Calculated properties

- ordered Mg$_{0.25}$Hg$_{0.25}$Zn$_{0.5}$Se [I$\bar{4}$, tetragonal]: DFT-HSE06 theoretical density 5.490 g cm⁻³, average nearest-neighbor distance 2.510 angstrom, a-axis lattice constant 5.902 angstrom, c-axis length 11.66 angstrom, mean Se–neighbor distance (4 nearest neighbors) 2.548 angstrom
- AlRh7Ni6Ag2 [I-42m]: DFT-PBEsol theoretical density 10.72 g cm⁻³, average nearest-neighbor distance 2.596 angstrom, a-axis lattice constant 5.213 angstrom, c-axis length 14.99 angstrom, mean Al–neighbor distance (12 nearest neighbors) 2.601 angstrom, mean Rh–neighbor distance (12 nearest neighbors) 2.614 angstrom